Simulation summary

tetragonal MgCo<sub>5</sub>Ga<sub>4</sub> [P4/mmm]
functional: DFT (r2SCAN)
formation energy: -0.12 eV/atom

Sr2Ca(AsO4)2 [R-3m]
functional: DFT (r2SCAN)
formation energy: -2.49 eV/atom

rhombohedral La<sub>2</sub>Ir<sub>3</sub>Ga [R-3m]
functional: DFT (r2SCAN)
formation energy: -0.80 eV/atom

triclinic EuNp(PO<sub>4</sub>)<sub>2</sub> [P-1]
functional: r2SCAN+U
formation energy: -3.17 eV/atom

tetragonal La<sub>2</sub>Rh<sub>4</sub>Ga<sub>3</sub>Sn [P-4m2]
functional: DFT (r2SCAN)
formation energy: -0.86 eV/atom

hexagonal PrPtSb [P6<sub>3</sub>mc]
functional: DFT (r2SCAN)
formation energy: -1.26 eV/atom

tetragonal ordered Mg<sub>0.25</sub>Zn<sub>0.75</sub>Al<sub>3</sub> [P4/mmm]
functional: DFT (r2SCAN)
formation energy: 0.04 eV/atom

tetragonal Li<sub>2</sub>PuCl<sub>6</sub> [P4<sub>2</sub>/mnm]
functional: r2SCAN+U
formation energy: -2.04 eV/atom

Nb13In2 [P-1]
functional: DFT (r2SCAN)
formation energy: -0.02 eV/atom

rhombohedral Ca<sub>3</sub>Co<sub>7</sub>B<sub>2</sub> [R-3m]
functional: DFT (r2SCAN)
formation energy: -0.01 eV/atom

orthorhombic AcMgON [Pca2<sub>1</sub>]
functional: DFT (r2SCAN)
formation energy: -2.07 eV/atom

Na2PbCoO4 [I-4]
functional: r2SCAN+U
formation energy: -1.38 eV/atom

rhombohedral Sc<sub>2</sub>AuZn<sub>16</sub> [R3m]
functional: DFT (r2SCAN)
formation energy: -0.24 eV/atom

tetragonal Fe<sub>4</sub>Rh<sub>4</sub>Pt<sub>5</sub> [I4/m]
functional: DFT (r2SCAN)
formation energy: -0.21 eV/atom

double perovskite LiPr<sub>2</sub>RuO<sub>6</sub>
functional: DFT (r2SCAN)
formation energy: -2.64 eV/atom

rhombohedral ZnSiF<sub>6</sub> [R-3]
functional: DFT (r2SCAN)
formation energy: -3.12 eV/atom

Mn6Ge2B [P-62m]
functional: DFT (r2SCAN)
formation energy: -0.21 eV/atom

NaPd3H2 [Cmmm]
functional: DFT (r2SCAN)
formation energy: -0.19 eV/atom

C13H10ClNO2 [P-1]
functional: r2SCAN+rVV10
formation energy: -0.19 eV/atom

orthorhombic Pd<sub>3</sub>InBi<sub>2</sub> [Cmcm]
functional: DFT (r2SCAN)
formation energy: -0.36 eV/atom

orthorhombic NiTiVS<sub>4</sub> [Imma]
functional: DFT (r2SCAN)
formation energy: -1.18 eV/atom

LiAcMgSe3 [P21/m]
functional: DFT (r2SCAN)
formation energy: -1.79 eV/atom

orthorhombic TiAuZnGa [Pmmm]
functional: DFT (r2SCAN)
formation energy: -0.38 eV/atom

RhPt4Cu4 [I4/mmm]
functional: DFT (r2SCAN)
formation energy: -0.07 eV/atom

monoclinic ordered W<sub>0.3125</sub>Mo<sub>0.6875</sub> [Pm]
functional: DFT (r2SCAN)
formation energy: 0.00 eV/atom

BaSrAs [F-43m]
functional: r2SCAN+rVV10
formation energy: -1.07 eV/atom

LiVIrGa [F-43m]
functional: DFT (r2SCAN)
formation energy: -0.58 eV/atom

hexagonal TaNb<sub>4</sub>S<sub>8</sub> [P6<sub>3</sub>/mmc]
functional: DFT (r2SCAN)
formation energy: -1.30 eV/atom

Ca2MgRh2 [P4/mbm]
functional: DFT (r2SCAN)
formation energy: -0.38 eV/atom

rhombohedral Ba<sub>3</sub>DyRhO<sub>6</sub> [R-3c]
functional: DFT (r2SCAN)
formation energy: -2.77 eV/atom

monoclinic Ca<sub>2</sub>CeZrP<sub>4</sub> [P2/m]
functional: DFT (r2SCAN)
formation energy: -1.49 eV/atom

rhombohedral ordered Zr<sub>0.75</sub>Ti<sub>0.25</sub>Zn<sub>2</sub> [R3m]
functional: DFT (r2SCAN)
formation energy: -0.35 eV/atom